Task: estimate the HSEsol result for the monoclinic WNiO4 (0 0 1) surface (space group P2_1/c, No. 14) (film 7.5 angstroms in thickness) (remark: doubtful: the cell's symmetry or starting geometry may have kept it from a lower structure).
Answer: IP 7.90 eV

Task: estimate the GW (G0W0 from r2SCAN) result for tetragonal TaPO5 (space group P4/nmm, No. 129).
Answer: theoretical largest energy gap near the Fermi level 6.097 eV and theoretical HOMO-LUMO energy gap ΔEHL 6.097 eV

Task: estimate the vdW-DF-cx result for tetragonal Pt2Co (space group I4/mmm, No. 139).
Answer: electronic density of states near the Fermi level (within about 0.2 eV) 0.935 states/eV per atom, average Fermi velocity 4.348 10⁵ m/s, spin polarisation near the Fermi level -49.68 % and maximum local spin moment 1.945 μB

Task: estimate the DFT-r2SCAN result for a zinc substitutional on aluminum in YAP (AlYO3) (1/8 substitution).
Answer: net magnetic moment of the simulation cell (spin only) 1 μB and maximum local spin moment 0.165 μB

Q: What does TM give for a sulfur substitutional on selenium (site 5 of 5) in trigonal Pt3ZrSe5Te3 (space group P3m1, No. 156) (1/15 substitution) (remark: doubtful: it includes the strain energy of another functional's geometry)?
A: The substitution energy E_sub is -0.32 eV.

Task: estimate the PET-OMat-S (machine-learned potential) result for orthorhombic PtNi3V6 (space group Amm2, No. 38) (remark: doubtful: the cell and its end members may not have kept one structure).
Answer: V3Ni2–V3Pt2 mixing energy (I4/mmm endmembers as reference) -8.845 meV/atom

Q: What does r2SCAN+rVV10 give for a neutral Fe vacancy (site 2 of 2) in angelellite (Fe4As2O11) (space group P-1) (34-atom cell) (remark: not the ground state)?
A: The net magnetic moment of the simulation cell (spin only) is 32 μB and the maximum local spin moment is 4.028 μB.

Q: What does MACE-MPA-0 (machine-learned potential) give for a neutral gallium-on-yttrium antisite defect in tetragonal AlGa5Y (space group P4/mmm, No. 123) (pure-element reservoirs, 28-atom supercell)?
A: The defect formation energy is 2.33 eV.

Q: What does DFT-HSE06 give for an iridium substitutional on titanium in ilmenite-type TiZnO3 (1/8 substitution)?
A: The theoretical largest energy gap near the Fermi level is 1.659 eV, the theoretical HOMO-LUMO energy gap ΔEHL is 1.659 eV, the net magnetic moment of the simulation cell (spin only) is 1 μB and the maximum local spin moment is 0.592 μB.
In the lab, undoped TiZnO3 (R-3) shows a band gap of 3.1 eV.

Q: What does DFT-r2SCAN give for the (100) surface of Rb2MgHF3 (space group Immm) (6.1 Å film)?
A: The E_surf is 0.42 J m-2.

Q: What does HISS give for a (11-20) surface slab of Zn4RhIrSi2 (approx. thickness 8 Å, Co instead of the outermost Ir)?
A: The theoretical band gap Eg is 0.00 eV.

Task: estimate the DFT-HSE06 result for the hexagonal Ga3PdLa3Ge2 (10-10) surface (space group P-62m, No. 189) (film 6.3 angstroms in thickness).
Answer: electronic density of states near the Fermi level (within about 0.2 eV) 0.277 states/eV per atom

Q: What does DFT-HSE06 give for the tetragonal CuPtZr4 (1 0 0) surface (space group I422, No. 97) (film 10.0 angstroms in thickness)?
A: The electronic density of states near the Fermi level (within about 0.2 eV) is 0.940 states/eV per atom.

Task: estimate the SevenNet-0 (machine-learned potential) result for orthorhombic Mg12RbCs2As9 (space group Cmmm, No. 65).
Answer: modulus of rigidity (Hill average) 11.72 GPa, Hill-averaged Young's modulus 29.88 GPa, maximum zone-centre phonon frequency ω_max of the modelled cell 309.8 cm⁻¹, CsMg4As3–RbMg4As3 mixing energy (P4/mmm endmembers as reference) 0.327 meV/atom, ν (Hill average) 0.275 and polycrystalline longitudinal sound velocity 3.356 km/s

Q: What does r2SCAN+rVV10 give for the tetragonal PbSr4Se5 (1 0 0) surface (space group I4/m, No. 87) (film 9.8 angstroms in thickness)?
A: The theoretical Eg^dir is 2.388 eV.

Q: What does PET-OMat-S (machine-learned potential) give for the (010) surface of Ca2FeMoO6 (space group P21/c) (5.5 Å film)?
A: The E_surf is 0.91 J m-2.

Task: estimate the DFT-HSE06 result for a bromine substitutional on magnesium in pyrite-type MgO2 (1/8 substitution) (remark: doubtful: it includes the strain energy of another functional's geometry).
Answer: substitution energy E_sub 10.62 eV

Q: What does DFT-r2SCAN give for Sb substituting for Ca in Na3LiCa2N2I2 (space group Fmmm) (1 in 6)?
A: The net magnetic moment of the simulation cell (spin only) is 1 μB and the maximum local spin moment is 0.189 μB.

Task: estimate the r2SCAN+rVV10 result for orthorhombic SnNi2Sb (space group Pmmn, No. 59).
Answer: electronic density of states near the Fermi level (within about 0.2 eV) 0.494 states/eV per atom

Task: estimate the DFT-r2SCAN result for the rhombohedral AuPd3Sb8 (0001) surface (space group R-3, No. 148) (film 3.8 angstroms in thickness).
Answer: electronic density of states near the Fermi level (within about 0.2 eV) 0.378 states/eV per atom

Task: estimate the DFT-r2SCAN result for a neutral missing germanium atom (10-fold site) in hexagonal Ni7Ge4 (space group P-6m2, No. 187) (periodic cell with 33 atoms).
Answer: electronic density of states near the Fermi level (within about 0.4 eV) 0.614 states/eV per atom

Task: estimate the TPSSh result for a neutral missing tantalum atom in monoclinic VTa2O6 (space group C2/m, No. 12) (periodic cell with 36 atoms).
Answer: theoretical largest energy gap near the Fermi level 1.601 eV, theoretical HOMO-LUMO energy gap ΔEHL 1.601 eV, net magnetic moment of the simulation cell (spin only) 7 μB and maximum local spin moment 1.937 μB

Task: estimate the DFT-PBEsol result for the (110) surface of TiCo2Si (space group Fm-3m) (4.0 Å film).
Answer: E_surf 2.09 J m-2

Q: What does DFT-r2SCAN give for the (010) surface of W2MoVO8 (space group Cmm2) (3.4 Å film) (remark: doubtful)?
A: The magnetic moment is 0.12 μB/atom.